Relaxed structures from a DFT study of O on N's site in Si2N2O (Cmc21)

They can include metastable forms and reference structures, such as a clean host or a free molecule. Learned potentials proposed many of the starting structures, and made any amorphous part.

A periodic cell (N63O33Si64, charge -1), relaxed in HSE06:
160
Lattice="4.4423 8.2515 -9.7118 -4.4423 -8.2515 -9.7118 -13.327 -2.7505 0" pbc="T T T"
N -2.08 -0.706 -18.639
Si -10.523 -0.828 -17.095
Si -11.759 -3.602 -17.015
Si -7.356 -0.821 -17.004
Si -1.578 -0.844 -17.013
O -13.33 -3.951 -16.817
O -8.932 -1.128 -16.818
N -11.39 -2.092 -16.276
N -6.431 -2.064 -16.241
N -2.491 -2.079 -16.239
N -6.944 0.682 -16.238
N -1.941 0.667 -16.243
Si -10.456 -4.689 -14.565
Si -7.31 -4.678 -14.559
Si -11.747 -1.936 -14.6
Si -6.025 -1.916 -14.576
Si -2.871 -1.917 -14.576
Si -10.467 0.813 -14.591
Si -7.319 0.837 -14.565
Si -1.567 0.828 -14.576
O -4.448 -1.599 -14.356
O -8.884 -4.367 -14.325
O -8.895 1.137 -14.338
O 0.007 1.137 -14.34
N -10.819 -6.195 -13.803
N -11.374 -3.437 -13.819
N -6.403 -3.42 -13.816
N -2.47 -3.409 -13.826
N -10.835 -0.693 -13.825
N -6.931 -0.668 -13.81
N -1.954 -0.67 -13.815
N -6.414 2.088 -13.796
N -2.493 2.07 -13.814
Si -2.834 -3.553 -12.151
Si -10.455 -0.833 -12.154
Si -10.444 -6.338 -12.134
Si -7.289 -6.334 -12.125
Si -11.746 -3.581 -12.146
Si -5.998 -3.57 -12.149
Si -7.307 -0.819 -12.141
Si -1.57 -0.81 -12.145
Si -2.882 1.93 -12.144
Si -6.043 1.964 -12.122
Si -1.576 4.67 -12.143
Si 1.571 4.664 -12.148
O -4.417 -3.817 -11.975
O -8.87 -6.641 -11.889
O -13.323 -3.876 -11.909
O -8.881 -1.139 -11.912
O -4.461 1.641 -11.901
O -0.004 4.346 -11.91
N -11.371 -7.581 -11.383
N -15.158 -7.494 -11.43
N -10.832 -4.828 -11.382
N -6.918 -4.815 -11.393
N -11.36 -2.08 -11.386
N -6.395 -2.067 -11.385
N -2.49 -2.039 -11.387
N -10.837 0.669 -11.388
N -6.942 0.69 -11.38
N -1.953 0.695 -11.386
N -2.493 3.43 -11.382
N 1.936 6.167 -11.386
N -6.414 3.471 -11.344
Si -3.548 -6.41 -10.109
Si -6.021 -7.487 -9.674
Si -14.875 -7.385 -9.716
Si -11.745 -7.417 -9.71
Si -10.435 -4.678 -9.712
Si -7.28 -4.689 -9.719
Si -11.739 -1.933 -9.715
Si -6.015 -1.928 -9.716
Si -2.869 -1.895 -9.718
Si -10.461 0.818 -9.714
Si -7.316 0.811 -9.707
Si -1.564 0.84 -9.715
Si -5.997 3.54 -9.686
Si -2.867 3.574 -9.71
Si -1.61 6.321 -9.716
Si 1.528 6.299 -9.718
O -13.301 -7.068 -9.453
O -8.861 -4.366 -9.488
O -4.447 -1.586 -9.48
O -8.889 1.146 -9.47
O 0.014 1.142 -9.488
O -4.434 3.876 -9.462
O -0.041 6.607 -9.495
O -4.452 -7.554 -9.267
N -15.369 -8.856 -9.007
N -11.388 -8.927 -8.958
N -10.808 -6.183 -8.951
N -6.919 -6.192 -8.953
N -11.358 -3.435 -8.951
N -6.388 -3.431 -8.956
N -2.452 -3.369 -8.957
N -10.823 -0.691 -8.955
N -6.955 -0.701 -8.958
N -1.955 -0.652 -8.953
N -6.361 2.019 -8.955
N 1.923 4.796 -8.963
N -2.475 2.078 -8.948
N -1.973 4.822 -8.948
O -6.824 4.642 -8.844
Si -10.453 -6.327 -7.273
Si -7.304 -6.338 -7.286
Si -11.748 -3.576 -7.278
Si -6.006 -3.584 -7.291
Si -2.856 -3.572 -7.301
Si -10.459 -0.83 -7.278
Si -7.313 -0.84 -7.283
Si -1.57 -0.823 -7.286
Si -6.006 1.908 -7.276
Si -2.859 1.923 -7.277
Si -1.591 4.683 -7.279
Si 1.562 4.673 -7.286
O -13.323 -3.894 -7.062
O -4.433 -3.881 -7.062
O -8.879 -6.643 -7.03
O -8.886 -1.144 -7.034
O -4.43 1.602 -7.038
O -0.015 4.374 -7.042
N -15.3 -7.584 -6.537
N -10.838 -4.82 -6.513
N -6.924 -4.829 -6.529
N -11.375 -2.073 -6.517
N -6.394 -2.083 -6.527
N -2.486 -2.067 -6.525
N -10.837 0.684 -6.539
N -6.916 0.658 -6.525
N -1.939 0.681 -6.52
N -6.408 3.403 -6.509
N -2.492 3.429 -6.519
Si -7.316 -4.677 -4.862
Si -6.015 -1.928 -4.857
Si -2.865 -1.927 -4.855
Si -10.442 0.845 -4.87
Si -7.301 0.822 -4.858
Si -10.473 -4.654 -4.833
Si -11.737 -1.912 -4.833
Si -1.56 0.824 -4.847
O -8.887 -4.363 -4.621
O -4.442 -1.612 -4.62
O -8.867 1.171 -4.648
O 0.009 1.151 -4.621
N -11.365 -3.409 -4.06
N -6.394 -3.435 -4.103
N -2.494 -3.44 -4.106
N -10.802 -0.656 -4.123
N -6.936 -0.685 -4.1
N -1.95 -0.682 -4.092
N -2.482 2.068 -4.09
Si -11.772 -3.477 -2.356
Si -10.458 -0.813 -2.432
Si -7.325 -0.834 -2.43
Si -1.569 -0.838 -2.417
O -13.333 -3.919 -2.191
O -8.888 -1.176 -2.2
N -6.407 -2.08 -1.677
N -11.501 -1.936 -1.7
N -1.95 0.662 -1.65

A periodic cell (N63O33Si64, charge -2, net moment 1 μB), relaxed in HSE06:
160
Lattice="4.4423 8.2515 -9.7118 -4.4423 -8.2515 -9.7118 -13.327 -2.7505 0" pbc="T T T"
N -1.956 -0.664 -18.676
Si -10.423 -0.871 -17.163
Si -11.754 -3.559 -16.999
Si -7.436 -0.839 -17.005
Si -1.562 -0.824 -17.009
O -13.336 -3.937 -16.767
O -8.901 -1.361 -16.538
N -2.516 -2.051 -16.255
N -6.369 -2.034 -16.274
N -11.382 -2.114 -16.191
N -6.985 0.674 -16.249
N -1.941 0.685 -16.245
Si -10.461 -4.672 -14.574
Si -7.308 -4.663 -14.578
Si -11.751 -1.947 -14.566
Si -6.029 -1.898 -14.598
Si -2.887 -1.906 -14.583
Si -10.513 0.775 -14.595
Si -7.361 0.826 -14.581
Si -1.564 0.829 -14.571
O -8.881 -4.372 -14.329
O -4.457 -1.578 -14.335
O -8.934 1.124 -14.347
O -0.003 1.129 -14.287
N -10.815 -6.191 -13.82
N -11.374 -3.452 -13.78
N -6.397 -3.408 -13.828
N -2.51 -3.41 -13.842
N -10.861 -0.699 -13.774
N -6.951 -0.671 -13.814
N -1.961 -0.673 -13.816
N -6.432 2.068 -13.811
N -2.496 2.071 -13.818
Si -10.413 -6.335 -12.155
Si -6.003 -3.554 -12.158
Si -2.854 -3.561 -12.157
Si -7.261 -6.312 -12.147
Si -11.752 -3.594 -12.123
Si -10.467 -0.831 -12.126
Si -7.32 -0.816 -12.144
Si -1.579 -0.819 -12.143
Si -6.038 1.939 -12.14
Si -2.883 1.925 -12.148
Si -1.577 4.67 -12.141
Si 1.571 4.677 -12.141
O -8.832 -6.6 -11.929
O -13.334 -3.868 -11.895
O -4.436 -3.866 -11.932
O -8.889 -1.136 -11.882
O -4.458 1.607 -11.927
O -0.004 4.352 -11.901
N -11.216 -7.629 -11.401
N -15.235 -7.511 -11.447
N -10.83 -4.841 -11.376
N -6.904 -4.804 -11.39
N -11.366 -2.085 -11.36
N -6.393 -2.056 -11.392
N -2.512 -2.046 -11.395
N -10.846 0.681 -11.37
N -6.948 0.688 -11.381
N -1.96 0.69 -11.386
N -6.397 3.437 -11.377
N -2.502 3.428 -11.389
N 1.939 6.192 -11.384
O -13.206 -6.623 -10.078
Si -14.69 -7.335 -9.758
Si -11.784 -7.349 -9.787
Si -5.96 -7.404 -9.704
Si -10.454 -4.683 -9.705
Si -7.31 -4.673 -9.723
Si -11.755 -1.93 -9.7
Si -6.016 -1.919 -9.719
Si -2.867 -1.945 -9.714
Si -10.472 0.837 -9.703
Si -7.317 0.837 -9.709
Si -1.582 0.827 -9.714
Si -6.046 3.611 -9.697
Si -2.882 3.59 -9.716
Si -1.617 6.373 -9.712
Si 1.55 6.353 -9.713
Si -16.071 -9.933 -9.534
O -8.881 -4.343 -9.494
O -4.444 -1.615 -9.477
O -8.895 1.14 -9.464
O -0.005 1.133 -9.473
O -4.451 3.883 -9.48
O -0.028 6.671 -9.479
O -4.422 -7.067 -9.418
N -11.467 -8.894 -8.983
N -6.947 -6.179 -8.964
N -6.41 -3.42 -8.966
N -2.453 -3.437 -8.973
N -6.938 -0.677 -8.961
N -1.966 -0.675 -8.958
N -6.395 2.072 -8.957
N -2.484 2.084 -8.958
N -6.947 4.835 -8.954
N -1.969 4.846 -8.964
N 1.934 4.838 -8.957
N -10.805 -6.187 -8.945
N -11.367 -3.431 -8.943
N -10.853 -0.671 -8.944
O -13.996 -8.13 -8.517
Si -10.473 -6.352 -7.276
Si -7.319 -6.332 -7.291
Si -11.751 -3.581 -7.274
Si -6.019 -3.575 -7.301
Si -2.847 -3.623 -7.305
Si -10.467 -0.819 -7.275
Si -7.315 -0.825 -7.289
Si -1.581 -0.838 -7.29
Si -6.019 1.93 -7.287
Si -2.869 1.931 -7.288
Si -1.582 4.702 -7.295
Si 1.562 4.685 -7.283
O -13.329 -3.88 -7.053
O -4.45 -3.853 -7.097
O -8.89 -1.134 -7.055
O -4.441 1.606 -7.057
O -0.01 4.352 -7.06
O -8.891 -6.653 -7.021
N -15.409 -7.662 -6.5
N -10.844 -4.831 -6.518
N -6.94 -4.82 -6.537
N -11.367 -2.075 -6.516
N -6.409 -2.076 -6.535
N -2.475 -2.095 -6.531
N -10.842 0.689 -6.525
N -6.928 0.674 -6.533
N -1.956 0.677 -6.533
N -6.405 3.415 -6.522
N -2.493 3.442 -6.538
Si -7.319 -4.677 -4.864
Si -6.016 -1.929 -4.868
Si -2.861 -1.942 -4.864
Si -7.307 0.827 -4.861
Si -1.564 0.822 -4.864
Si -10.479 -4.675 -4.842
Si -11.737 -1.922 -4.836
Si -10.46 0.834 -4.845
O -8.895 -4.375 -4.619
O -4.44 -1.615 -4.64
O 0.008 1.135 -4.632
O -8.881 1.156 -4.636
N -11.371 -3.423 -4.075
N -6.395 -3.435 -4.106
N -2.498 -3.44 -4.094
N -10.827 -0.674 -4.093
N -6.937 -0.689 -4.12
N -1.956 -0.679 -4.101
N -2.456 2.087 -4.11
Si -11.742 -3.526 -2.375
Si -10.466 -0.802 -2.388
Si -7.29 -0.824 -2.439
Si -1.561 -0.821 -2.426
O -13.321 -3.897 -2.197
O -8.866 -1.091 -2.193
N -6.403 -2.087 -1.678
N -1.914 0.694 -1.672
N -11.354 -2.045 -1.618

A periodic cell (N63O33Si64, charge -1), relaxed in HSE06:
160
Lattice="4.4423 8.2515 -9.7118 -4.4423 -8.2515 -9.7118 -13.327 -2.7505 0" pbc="T T T"
N -1.926 -0.683 -18.69
Si -10.47 -0.671 -17.212
O -11.787 -1.607 -17.07
Si -7.39 -0.848 -16.989
Si -1.529 -0.815 -17.014
O -13.297 -3.832 -16.758
Si -11.719 -3.32 -16.783
O -8.983 -1.183 -16.762
N -2.473 -2.06 -16.272
N -6.452 -2.08 -16.237
N -6.98 0.659 -16.227
N -1.949 0.679 -16.243
Si -7.305 -4.685 -14.562
Si -11.739 -2.197 -14.613
Si -6.03 -1.922 -14.574
Si -2.876 -1.904 -14.609
Si -10.49 0.744 -14.605
Si -1.54 0.813 -14.576
Si -10.446 -4.71 -14.529
Si -7.345 0.815 -14.549
O -4.454 -1.587 -14.389
O -8.866 -4.388 -14.285
O -8.922 1.087 -14.313
O 0.031 1.051 -14.317
N -2.523 -3.414 -13.859
N -10.855 -0.79 -13.885
N -10.803 -6.235 -13.788
N -6.386 -3.431 -13.813
N -6.938 -0.685 -13.8
N -1.958 -0.684 -13.815
N -6.428 2.066 -13.794
N -2.464 2.065 -13.818
N -11.334 -3.554 -13.642
Si -2.889 -3.541 -12.191
Si -10.488 -0.881 -12.195
Si -2.871 1.923 -12.152
Si 1.568 4.648 -12.165
Si -10.439 -6.357 -12.117
Si -7.296 -6.338 -12.138
Si -6.022 -3.576 -12.139
Si -7.332 -0.829 -12.133
Si -1.576 -0.819 -12.146
Si -6.029 1.932 -12.12
Si -1.579 4.666 -12.142
Si -11.761 -3.639 -12.032
O -8.864 -6.65 -11.883
O -4.448 -3.888 -11.914
O -8.904 -1.156 -11.922
O -4.447 1.606 -11.928
O -0.007 4.352 -11.91
O -13.351 -3.919 -11.829
N -15.231 -7.491 -11.487
N -11.337 -7.61 -11.367
N -6.925 -4.829 -11.38
N -6.41 -2.074 -11.378
N -2.539 -2.039 -11.412
N -10.859 0.636 -11.416
N -6.94 0.675 -11.372
N -1.944 0.691 -11.388
N -6.398 3.436 -11.356
N -2.497 3.425 -11.387
N 1.95 6.159 -11.402
N -10.848 -4.89 -11.3
N -11.372 -2.103 -11.349
Si -14.826 -7.3 -9.839
Si -11.735 -7.409 -9.71
Si -5.974 -7.422 -9.726
Si -10.434 -4.704 -9.658
Si -7.298 -4.685 -9.706
Si -11.743 -1.938 -9.691
Si -6.033 -1.915 -9.709
Si -2.894 -1.892 -9.738
Si -10.474 0.809 -9.741
Si -7.323 0.839 -9.7
Si -1.565 0.836 -9.717
Si -6.039 3.606 -9.665
Si -2.875 3.574 -9.715
Si -1.589 6.334 -9.708
Si 1.57 6.332 -9.727
Si -16.139 -10.141 -9.636
O -4.415 -7.053 -9.548
O -13.273 -6.915 -9.55
O -4.462 -1.578 -9.477
O -8.906 1.14 -9.5
O 0.009 1.131 -9.456
O -4.44 3.863 -9.47
O -0.01 6.665 -9.485
O -8.866 -4.356 -9.447
N -15.068 -8.829 -9.189
N -6.929 -6.195 -8.956
N -6.386 -3.429 -8.959
N -2.49 -3.396 -9.005
N -1.96 -0.666 -8.968
N -2.478 2.077 -8.954
N -1.955 4.823 -8.956
N 1.929 4.809 -8.981
N -11.436 -8.938 -8.949
N -10.782 -6.216 -8.915
N -11.366 -3.449 -8.93
N -10.833 -0.686 -8.948
N -6.955 -0.677 -8.95
N -6.415 2.078 -8.938
N -6.87 4.856 -8.878
Si -7.31 -6.338 -7.282
Si -11.758 -3.589 -7.265
Si -6.011 -3.575 -7.288
Si -2.867 -3.541 -7.328
Si -10.457 -0.826 -7.278
Si -7.311 -0.813 -7.274
Si -1.582 -0.814 -7.296
Si -2.883 1.925 -7.288
Si -6.037 1.975 -7.264
Si -1.587 4.676 -7.284
Si 1.574 4.683 -7.3
Si -10.459 -6.358 -7.243
O -4.433 -3.882 -7.072
O -4.454 1.613 -7.06
O -8.882 -6.654 -6.996
O -13.338 -3.89 -7.047
O -8.884 -1.138 -7.029
O -0.007 4.395 -7.043
N -15.228 -7.504 -6.595
N -10.852 -4.841 -6.505
N -6.932 -4.82 -6.535
N -11.371 -2.079 -6.52
N -6.391 -2.069 -6.529
N -2.516 -2.047 -6.548
N -10.843 0.682 -6.535
N -6.937 0.692 -6.517
N -1.955 0.685 -6.531
N -2.491 3.425 -6.524
N -6.374 3.473 -6.488
Si -7.308 -4.688 -4.861
Si -2.872 -1.951 -4.868
Si -6.019 -1.931 -4.856
Si -10.465 0.834 -4.861
Si -1.572 0.81 -4.86
Si -10.468 -4.684 -4.835
Si -11.748 -1.929 -4.847
Si -7.314 0.818 -4.846
O -8.886 -4.394 -4.615
O -4.444 -1.625 -4.613
O -8.89 1.147 -4.614
O 0.001 1.122 -4.625
N -2.511 -3.479 -4.134
N -11.363 -3.426 -4.08
N -6.401 -3.437 -4.102
N -10.842 -0.674 -4.104
N -6.948 -0.699 -4.1
N -1.949 -0.704 -4.111
N -2.475 2.06 -4.096
Si -11.746 -3.556 -2.397
Si -10.467 -0.815 -2.423
Si -7.316 -0.841 -2.427
Si -1.566 -0.842 -2.436
O -13.322 -3.903 -2.2
O -8.889 -1.129 -2.198
N -11.374 -2.054 -1.651
N -6.404 -2.086 -1.667
N -1.944 0.664 -1.681

A periodic cell (N63O33Si64, charge -2, net moment 1 μB), relaxed in HSE06:
160
Lattice="4.4423 8.2515 -9.7118 -4.4423 -8.2515 -9.7118 -13.327 -2.7505 0" pbc="T T T"
N -1.978 -0.667 -18.688
O -12.123 -1.753 -17.354
Si -7.434 -0.851 -16.996
Si -1.593 -0.85 -17.019
Si -11.852 -3.457 -16.906
Si -10.659 -0.888 -16.925
O -13.397 -4.045 -16.797
O -8.989 -1.194 -16.736
N -1.95 0.663 -16.264
N -6.439 -2.071 -16.248
N -2.562 -2.059 -16.249
N -6.985 0.662 -16.245
Si -11.558 -1.999 -14.794
Si -10.461 -4.682 -14.581
Si -7.307 -4.688 -14.58
Si -6.04 -1.919 -14.58
Si -2.887 -1.9 -14.573
Si -10.495 0.795 -14.563
Si -7.356 0.821 -14.571
Si -1.458 0.817 -14.617
O 0.122 1.077 -14.499
O -8.87 -4.416 -14.331
O -4.467 -1.586 -14.327
O -8.916 1.165 -14.338
N -10.86 -6.188 -13.805
N -11.254 -3.416 -13.762
N -6.389 -3.437 -13.824
N -2.51 -3.412 -13.816
N -10.849 -0.675 -13.768
N -6.973 -0.69 -13.813
N -1.931 -0.67 -13.831
N -6.411 2.047 -13.811
N -2.395 2.061 -13.826
Si -7.328 -6.334 -12.161
Si -6.013 -3.584 -12.151
Si -1.551 -0.822 -12.161
Si -2.843 1.911 -12.17
Si -10.481 -6.318 -12.14
Si -11.722 -3.556 -12.145
Si -2.861 -3.568 -12.139
Si -10.476 -0.825 -12.133
Si -7.332 -0.835 -12.137
Si -6.012 1.911 -12.142
Si -1.581 4.672 -12.143
Si 1.566 4.664 -12.137
O -4.424 1.592 -11.965
O -8.903 -6.613 -11.927
O -13.307 -3.878 -11.933
O -4.439 -3.879 -11.905
O -8.896 -1.136 -11.857
O -0.011 4.355 -11.896
N -11.357 -7.584 -11.375
N -15.252 -7.537 -11.393
N -10.861 -4.832 -11.352
N -6.93 -4.832 -11.395
N -6.404 -2.082 -11.392
N -2.488 -2.051 -11.395
N -10.851 0.681 -11.355
N -6.922 0.66 -11.379
N -1.932 0.679 -11.387
N -6.396 3.401 -11.377
N -2.494 3.419 -11.396
N 1.939 6.171 -11.383
N -11.366 -2.072 -11.343
Si -6.031 -7.418 -9.755
Si -14.845 -7.397 -9.717
Si -11.754 -7.407 -9.71
O -4.485 -7.044 -9.733
Si -10.458 -4.68 -9.696
Si -7.318 -4.682 -9.724
Si -11.748 -1.931 -9.688
Si -6.023 -1.932 -9.721
Si -2.87 -1.919 -9.722
Si -10.466 0.831 -9.695
Si -7.311 0.813 -9.708
Si -1.568 0.824 -9.715
Si -6.036 3.555 -9.694
Si -2.882 3.566 -9.725
Si -1.61 6.335 -9.709
Si 1.551 6.333 -9.716
Si -16.214 -10.145 -9.487
O -13.289 -6.944 -9.52
O -8.885 -4.335 -9.487
O -4.45 -1.6 -9.496
O -8.887 1.131 -9.47
O 0.002 1.131 -9.452
O -4.446 3.854 -9.488
O -0.03 6.643 -9.478
N -15.104 -8.884 -9.004
N -11.438 -8.934 -8.956
N -6.969 -6.19 -8.968
N -6.397 -3.439 -8.968
N -2.489 -3.413 -8.966
N -6.956 -0.705 -8.957
N -1.956 -0.675 -8.957
N -6.368 2.022 -8.959
N -2.485 2.067 -8.961
N -1.975 4.821 -8.965
N -10.796 -6.194 -8.938
N -11.369 -3.436 -8.924
N -10.85 -0.674 -8.926
N -6.943 4.74 -8.93
N 1.936 4.828 -8.943
Si -10.469 -6.354 -7.261
Si -7.319 -6.35 -7.291
Si -11.753 -3.587 -7.257
Si -6.029 -3.582 -7.295
Si -2.876 -3.565 -7.297
Si -10.476 -0.824 -7.258
Si -7.325 -0.827 -7.283
Si -1.577 -0.827 -7.285
Si -6.023 1.938 -7.278
Si -2.878 1.915 -7.292
Si -1.603 4.679 -7.293
Si 1.543 4.677 -7.274
O -4.457 -3.859 -7.068
O -4.442 1.579 -7.054
O -0.032 4.351 -7.056
O -8.893 -6.663 -7.011
O -13.331 -3.898 -7.04
O -8.9 -1.133 -7.031
N -15.327 -7.543 -6.52
N -10.841 -4.837 -6.502
N -6.939 -4.834 -6.541
N -11.372 -2.083 -6.496
N -6.42 -2.082 -6.529
N -2.512 -2.053 -6.533
N -10.87 0.679 -6.504
N -6.937 0.67 -6.526
N -1.939 0.684 -6.533
N -6.399 3.427 -6.526
N -2.501 3.422 -6.54
Si -7.288 -4.701 -4.862
Si -6.03 -1.925 -4.861
Si -2.88 -1.934 -4.859
Si -7.326 0.827 -4.859
Si -1.568 0.811 -4.859
Si -10.46 -4.69 -4.826
Si -11.742 -1.937 -4.817
Si -10.481 0.822 -4.83
O -8.869 -4.425 -4.605
O -4.456 -1.605 -4.629
O -8.902 1.131 -4.624
O 0.003 1.115 -4.611
N -11.35 -3.433 -4.055
N -6.399 -3.433 -4.105
N -2.509 -3.43 -4.091
N -10.856 -0.677 -4.058
N -6.947 -0.684 -4.102
N -1.956 -0.693 -4.109
N -2.475 2.063 -4.11
Si -11.741 -3.548 -2.358
Si -10.485 -0.844 -2.361
Si -7.323 -0.825 -2.428
Si -1.58 -0.837 -2.433
O -13.333 -3.883 -2.199
O -8.888 -1.127 -2.194
N -6.408 -2.076 -1.675
N -2.033 0.648 -1.696
N -11.352 -2.081 -1.576
